[r2SCAN] cubic LaMgIr₄ (F4̄3m, no. 216): reflectance at 450 nm = 72 %, reflectance at 550 nm = 63 %, reflectance at 633 nm = 68 %, reflectance at 650 nm = 67 %
[r2SCAN] cubic GdRh₄Cd (F4̄3m, no. 216): reflectance at 450 nm = 61 %, reflectance at 550 nm = 63 %, reflectance at 633 nm = 66 %, reflectance at 650 nm = 66 %
[r2SCAN+rVV10] orthorhombic Hg₂InBr (Cmcm, no. 63): reflectance at 450 nm = 57 %, reflectance at 550 nm = 57 %, reflectance at 633 nm = 49 %, reflectance at 650 nm = 47 %
[r2SCAN] monoclinic AgInGa₂ (P2₁/m, no. 11): reflectance at 450 nm = 78 %, reflectance at 550 nm = 77 %, reflectance at 633 nm = 75 %, reflectance at 650 nm = 75 %
[r2SCAN+rVV10] La2SbS (P-3m1): reflectance at 450 nm = 32 %, reflectance at 550 nm = 31 %, reflectance at 633 nm = 27 %, reflectance at 650 nm = 27 %
[r2SCAN+rVV10] orthorhombic ZnInSb (Pnma, no. 62): reflectance at 450 nm = 74 %, reflectance at 550 nm = 73 %, reflectance at 633 nm = 68 %, reflectance at 650 nm = 68 %
[r2SCAN+rVV10] La6Si2Te3S (C2/m): reflectance at 450 nm = 30 %, reflectance at 550 nm = 29 %, reflectance at 633 nm = 28 %, reflectance at 650 nm = 28 %
[r2SCAN] orthorhombic Ca₂Au₄Zn₃ (Cmce, no. 64): reflectance at 450 nm = 68 %, reflectance at 550 nm = 72 %, reflectance at 633 nm = 75 %, reflectance at 650 nm = 75 %
[r2SCAN+rVV10] tetragonal ZrSnPo (P4/nmm, no. 129): reflectance at 450 nm = 49 %, reflectance at 550 nm = 49 %, reflectance at 633 nm = 51 %, reflectance at 650 nm = 51 %
[r2SCAN] LaMg5Pt2 (Immm): reflectance at 450 nm = 62 %, reflectance at 550 nm = 64 %, reflectance at 633 nm = 71 %, reflectance at 650 nm = 72 %
[r2SCAN] orthorhombic Ag₂Au₈Al₃ (Cmmm, no. 65): reflectance at 450 nm = 66 %, reflectance at 550 nm = 71 %, reflectance at 633 nm = 79 %, reflectance at 650 nm = 80 %
[r2SCAN] Ca3Zn4Ge2 (C2/m): reflectance at 450 nm = 52 %, reflectance at 550 nm = 59 %, reflectance at 633 nm = 60 %, reflectance at 650 nm = 60 %
[r2SCAN] orthorhombic MgAg₄Al (Amm2, no. 38): reflectance at 450 nm = 68 %, reflectance at 550 nm = 69 %, reflectance at 633 nm = 72 %, reflectance at 650 nm = 73 %
[r2SCAN] rhombohedral Hf₂V₃Mn (R3̄m, no. 166): reflectance at 450 nm = 56 %, reflectance at 550 nm = 62 %, reflectance at 633 nm = 65 %, reflectance at 650 nm = 64 %
[r2SCAN] Y3C5 (P4/mmm): reflectance at 450 nm = 25 %, reflectance at 550 nm = 43 %, reflectance at 633 nm = 47 %, reflectance at 650 nm = 48 %
[r2SCAN] tetragonal YFeCoSi₂ (I4̄m2, no. 119): reflectance at 450 nm = 38 %, reflectance at 550 nm = 39 %, reflectance at 633 nm = 48 %, reflectance at 650 nm = 49 %
[r2SCAN] monoclinic Zr₂Te (C2/m, no. 12): reflectance at 450 nm = 52 %, reflectance at 550 nm = 54 %, reflectance at 633 nm = 52 %, reflectance at 650 nm = 52 %
[r2SCAN] hexagonal HfZrSnN (P6̄m2, no. 187): reflectance at 450 nm = 57 %, reflectance at 550 nm = 54 %, reflectance at 633 nm = 51 %, reflectance at 650 nm = 51 %
[r2SCAN] RhIr8 (I4/mmm): reflectance at 450 nm = 76 %, reflectance at 550 nm = 74 %, reflectance at 633 nm = 75 %, reflectance at 650 nm = 75 %
[r2SCAN] Mg3IrGa (Pmmn): reflectance at 450 nm = 57 %, reflectance at 550 nm = 58 %, reflectance at 633 nm = 53 %, reflectance at 650 nm = 53 %
[r2SCAN] tetragonal ScIr₂Si₂ (P4/nmm, no. 129): reflectance at 450 nm = 45 %, reflectance at 550 nm = 50 %, reflectance at 633 nm = 51 %, reflectance at 650 nm = 51 %
[r2SCAN+rVV10] monoclinic BiSn₄Te₂Se (P2/m, no. 10): reflectance at 450 nm = 74 %, reflectance at 550 nm = 73 %, reflectance at 633 nm = 75 %, reflectance at 650 nm = 75 %
[r2SCAN] monoclinic Mg₃Au₄Ga₂ (C2/m, no. 12): reflectance at 450 nm = 70 %, reflectance at 550 nm = 69 %, reflectance at 633 nm = 72 %, reflectance at 650 nm = 72 %
[r2SCAN] tetragonal SrRhPdSb₂ (P4/nmm, no. 129): reflectance at 450 nm = 29 %, reflectance at 550 nm = 43 %, reflectance at 633 nm = 58 %, reflectance at 650 nm = 61 %
[r2SCAN] tetragonal Ta₂NbV (P4/mmm, no. 123): reflectance at 450 nm = 51 %, reflectance at 550 nm = 52 %, reflectance at 633 nm = 53 %, reflectance at 650 nm = 55 %
[r2SCAN+rVV10] rhombohedral PaOBr₂ (R3m, no. 160): reflectance at 450 nm = 17 %, reflectance at 550 nm = 13 %, reflectance at 633 nm = 10 %, reflectance at 650 nm = 9 %
[r2SCAN] orthorhombic TiSnSb (Fddd, no. 70): reflectance at 450 nm = 51 %, reflectance at 550 nm = 54 %, reflectance at 633 nm = 53 %, reflectance at 650 nm = 53 %
[r2SCAN] La2PtP2 (P63/mmc): reflectance at 450 nm = 33 %, reflectance at 550 nm = 38 %, reflectance at 633 nm = 39 %, reflectance at 650 nm = 39 %
[r2SCAN] tetragonal Li₄Pt₂AlGe (P4̄m2, no. 115): reflectance at 450 nm = 58 %, reflectance at 550 nm = 77 %, reflectance at 633 nm = 85 %, reflectance at 650 nm = 86 %
[r2SCAN] trigonal Sc₂Pd₃Zn (P3̄m1, no. 164): reflectance at 450 nm = 30 %, reflectance at 550 nm = 38 %, reflectance at 633 nm = 55 %, reflectance at 650 nm = 60 %
[r2SCAN] tetragonal MgCo₂Ga (P4/mmm, no. 123): reflectance at 450 nm = 50 %, reflectance at 550 nm = 54 %, reflectance at 633 nm = 57 %, reflectance at 650 nm = 57 %
[r2SCAN] TiZn3Ga3 (R-3m): reflectance at 450 nm = 54 %, reflectance at 550 nm = 55 %, reflectance at 633 nm = 56 %, reflectance at 650 nm = 56 %